We ran PBEsol on randomly placed Si atoms on Ta sites in TaN (P-6m2) (11.8 per 100 lattice sites, or 24% of the Ta sites) (remark: many defects may have changed form on relaxing) and found that its density is 12.4 g cm⁻³ and its (V − V_perfect)/V_perfect at equal number of lattice sites (uncertainty ≥ 0.5 pp) is 0.2 %.
When a random distribution of molybdenum vacancies in MoSi2 (I4/mmm, tetragonal) (12.2 per 100 lattice sites, or 37% of the Mo sites) is calculated with PBEsol (remark: many defects may have changed form on relaxing), the density is 5.06 g cm⁻³ and the (V − V_perfect)/V_perfect at equal number of lattice sites (uncertainty ≥ 0.5 pp) is -3.5 %.
We ran PBEsol on B atoms dispersed at random in the lattice interstices of Rh (Fm-3m, cubic) (5.8 per 100 lattice sites) and found that its density is 12.3 g cm⁻³ and its (V − V_perfect)/V_perfect at equal number of lattice sites (uncertainty ≥ 0.5 pp) is 3.7 %.
We ran r²SCAN+rVV10 on wurtzite AlN with Si on 6.25% of the cation sites and compensating vacancies on 2.08% of the cation sites ((0001) film at 0% biaxial strain, one quasi-random Al44Si3N48 cell) and found that its density is 3.265 g cm⁻³, its effective polar-mode frequency perpendicular to the c-axis is 670 cm-1 and its effective polar phonon frequency (∥ c) is 616 cm-1.
When Nd-doped tetragonal (P42/nmc) ZrO2 with Nd on 6.25% of cation sites and compensating vacancies on 1.56% of O sites (clamped to the polar phase's (001) plane at +2% biaxial strain, in its own lowest orientation, one quasi-random Zr30Nd2O63 cell) is calculated with r²SCAN+rVV10 (remark: the tetragonal cell is distorted, and is tetragonal only on average), the density is 5.879 g cm⁻³ and the effective polar phonon frequency is 247 cm-1.
When a random distribution of palladium vacancies in Pd2Al3 (P-3m1, trigonal) (6.0 per 100 lattice sites, or 15% of the Pd sites) is calculated with PBEsol, the density is 5.65 g cm⁻³ and the (V − V_perfect)/V_perfect at equal number of lattice sites (uncertainty ≥ 0.5 pp) is -2.5 %.
We ran r²SCAN+rVV10 on polar orthorhombic (Pca21) HfO2 with Al on 6.25% of the cation sites and Ta on 6.25% of the cation sites (stress-free, one quasi-random Hf28Al2Ta2O64 cell) and found that its density is 10.214 g cm⁻³ and its effective polar phonon frequency is 306 cm-1.
We ran r²SCAN+rVV10 on polar orthorhombic (Pca21) Hf0.5Zr0.5O2 ((101) film at -2% biaxial strain, one quasi-random Hf16Zr16O64 cell) and found that its density is 8.463 g cm⁻³ and its effective polar phonon frequency is 323 cm-1.
When randomly placed interstitial O atoms in W (Im-3m) (3.0 per 100 lattice sites) is calculated with PBEsol, the density is 19.4 g cm⁻³ and the (V − V_perfect)/V_perfect at equal number of lattice sites (uncertainty ≥ 0.5 pp) is 1.8 %.
When wurtzite-type AlN with boron on 8.33% of the cation sites, filling adjoining basal planes sequentially (stress-free, Al44B4N48 cell) is calculated with r²SCAN+rVV10, the density is 3.287 g cm⁻³, the effective polar-mode frequency perpendicular to the c-axis is 653 cm-1 and the effective polar phonon frequency (∥ c) is 631 cm-1.
When tetragonal (P42/nmc) ZrO2 with Al on 6.25% of the cation sites and compensating vacancies on 1.56% of the O sites, with the dopants filling adjacent cation planes in turn, normal to the polar phase's b axis (stress-free, Zr30Al2O63 cell) is calculated with r²SCAN+rVV10, the density is 5.969 g cm⁻³ and the effective polar phonon frequency is 252 cm-1.
We ran r²SCAN+rVV10 on polar orthorhombic (Pca21) Hf0.5Zr0.5O2 with Ga on 3.12% of the cation sites and Ta on 3.12% of the cation sites (stress-free, one quasi-random Hf15Zr15GaTaO64 cell) and found that its density is 8.280 g cm⁻³ and its effective polar phonon frequency is 306 cm-1.
When antisite disorder in ZrSi (Cmcm) (long-range order parameter 0.75, where 1 is ordered and 0 random) is calculated with PBEsol (remark: the lattice partly rebuilt itself on relaxing; a cell changed shape, which a film might not allow), the density is 5.54 g cm⁻³ and the (V − V_perfect)/V_perfect at equal number of lattice sites (uncertainty ≥ 0.5 pp) is 3.6 %.
We ran r²SCAN+rVV10 on HfO2 with the monoclinic P21/c structure, Al acceptors on 6.25% of the cation sublattice, O-site vacancies (1.56%) providing charge compensation (clamped to the polar phase's (111) plane at 0% biaxial strain, in its own lowest orientation, one quasi-random Hf30Al2O63 cell) (remark: the monoclinic phase is strongly distorted) and found that its density is 9.636 g cm⁻³ and its effective polar phonon frequency is 266 cm-1.
When randomly distributed Ge_Si substitutional defects in NiSi2 (Fm-3m, cubic) (2.9 per 100 lattice sites, or 4% of the Si sites) is calculated with PBEsol, the density is 4.99 g cm⁻³ and the (V − V_perfect)/V_perfect at equal number of lattice sites (uncertainty ≥ 0.5 pp) is 0.8 %.
When polar orthorhombic (Pca21) ZrO2 with Al on 12.5% of the cation sites, Ge on 6.25% of the cation sites and compensating vacancies on 3.12% of the O sites (stress-free, one quasi-random Zr26Al4Ge2O62 cell) is calculated with r²SCAN+rVV10 (remark: the polar phase is strongly distorted), the density is 5.621 g cm⁻³ and the effective polar phonon frequency is 289 cm-1.
When P42/nmc tetragonal HfO2 containing 6.25% silicon on the metal sites (clamped to the polar phase's (001) plane at -1% biaxial strain, in its own lowest orientation, one quasi-random Hf30Si2O64 cell) is calculated with r²SCAN+rVV10 (remark: the tetragonal cell is distorted, and is tetragonal only on average), the density is 10.239 g cm⁻³ and the effective polar phonon frequency is 250 cm-1.
We ran r²SCAN+rVV10 on ZrO2 with the monoclinic P21/c structure, Co acceptors on 6.25% of the cation sublattice, O-site vacancies (3.12%) providing charge compensation (stress-free, one quasi-random Zr30Co2O62 cell) and found that its density is 5.711 g cm⁻³ and its effective polar phonon frequency is 347 cm-1.
We ran PBEsol on randomly distributed Cl_N substitutional defects in Ta2N (P-3m1, trigonal) (12.1 per 100 lattice sites, or 36% of the N sites) (remark: the lattice partly rebuilt itself on relaxing; a cell changed shape, which a film might not allow; not fully relaxed) and found that its density is 14.5 g cm⁻³ and its (V − V_perfect)/V_perfect at equal number of lattice sites (uncertainty ≥ 0.5 pp) is 11.4 %.
We ran r²SCAN+rVV10 on monoclinic P21/c Hf0.5Zr0.5O2 with uncompensated V_O on 3.12% of the O sites (clamped to the polar phase's (111) plane at 0% biaxial strain, in its own lowest orientation, one quasi-random Hf16Zr16O62 cell) (remark: the monoclinic phase is strongly distorted) and found that its density is 7.834 g cm⁻³ and its effective polar phonon frequency is 274 cm-1.
When Zn-doped tetragonal (P42/nmc) Hf0.5Zr0.5O2 with Zn on 6.25% of cation sites and compensating vacancies on 3.12% of O sites (stress-free, one quasi-random Hf15Zr15Zn2O62 cell) is calculated with r²SCAN+rVV10, the density is 8.100 g cm⁻³ and the effective polar phonon frequency is 215 cm-1.
We ran r²SCAN+rVV10 on monoclinic (P21/c) Hf0.5Zr0.5O2 with Si on 6.25% of the cation sites (clamped to the polar phase's (001) plane at -3% biaxial strain, in its own lowest orientation, one quasi-random Hf15Zr15Si2O64 cell) (remark: the monoclinic phase is strongly distorted) and found that its density is 7.914 g cm⁻³ and its effective polar phonon frequency is 331 cm-1.
We ran r²SCAN+rVV10 on tetragonal (P42/nmc) HfO2 with P on 12.5% of the cation sites and compensating vacancies on 3.12% of the cation sites (stress-free, one quasi-random Hf27P4O64 cell) (remark: the tetragonal cell is distorted, and is tetragonal only on average) and found that its density is 9.343 g cm⁻³ and its effective polar phonon frequency is 258 cm-1.
We ran r²SCAN+rVV10 on wurtzite GaN with Sc on 8.33% of the cation sites ((0001) film at -3% biaxial strain, one quasi-random Ga44Sc4N48 cell) and found that its density is 6.132 g cm⁻³, its effective polar-mode frequency perpendicular to the c-axis is 588 cm-1 and its effective polar phonon frequency (∥ c) is 559 cm-1.
We ran r²SCAN+rVV10 on wurtzite GaN alloyed with Be and Sn at 16.7% and 16.7% of the cation sites, respectively (stress-free, one quasi-random Ga32Be8Sn8N48 cell) and found that its density is 6.033 g cm⁻³, its effective polar-mode frequency perpendicular to the c-axis is 531 cm-1 and its effective polar phonon frequency (∥ c) is 511 cm-1.
We ran rev-vdW-DF2 on solid W(C5Me5)(CF3)(CO)3 (CF3 has SMILES F[C-](F)F) (molecular crystal, space group Pna21, 4 formula units per primitive cell) and found that its density is 2.120 g cm⁻³, its shortest cell axis length is 9.058 Å, its intermediate lattice parameter is 9.739 Å and its max(a, b, c) is 16.766 Å.
We ran rev-vdW-DF2 on solid Ru(C9H12)(acac)2 (C9H12 has SMILES C1=CC2CC=CC(C1)C2) (molecular crystal, space group P-1, 2 formula units per primitive cell) and found that its density is 1.606 g cm⁻³.
We ran r²SCAN+rVV10 on wurtzite-type GaN containing Zr at 18.8% of cation sites and charge-balancing cation vacancies at 6.25% of cation sites (stress-free, one quasi-random Ga36Zr9N48 cell) and found that its density is 5.774 g cm⁻³, its effective polar-mode frequency perpendicular to the c-axis is 501 cm-1 and its effective polar phonon frequency (∥ c) is 353 cm-1.
When Al0.75Sc0.25N (wurtzite), La content 4.17% of cation sites (stress-free, one quasi-random Al34Sc12La2N48 cell) is calculated with r²SCAN+rVV10, the density is 3.592 g cm⁻³, the effective polar-mode frequency perpendicular to the c-axis is 585 cm-1 and the effective polar phonon frequency (∥ c) is 486 cm-1.
We ran r²SCAN+rVV10 on V:Hf0.5Zr0.5O2, monoclinic P21/c, with V on 12.5% and compensating vacancies on 3.12% of the cation sites (stress-free, one quasi-random Zr14Hf13V4O64 cell) and found that its density is 7.279 g cm⁻³ and its effective polar phonon frequency is 338 cm-1.
When GaN (wurtzite), Lu content 8.33% of cation sites ((0001) film at -3% biaxial strain, one quasi-random Ga44Lu4N48 cell) is calculated with r²SCAN+rVV10, the density is 6.850 g cm⁻³, the effective polar-mode frequency perpendicular to the c-axis is 580 cm-1 and the effective polar phonon frequency (∥ c) is 549 cm-1.
We ran PBEsol on randomly distributed Ir_Al substitutional defects in IrAl (Pm-3m, cubic) (2.8 per 100 lattice sites, or 6% of the Al sites) (remark: a cell changed shape, which a film might not allow) and found that its density is 14.0 g cm⁻³ and its (V − V_perfect)/V_perfect at equal number of lattice sites (uncertainty ≥ 0.5 pp) is 1.0 %.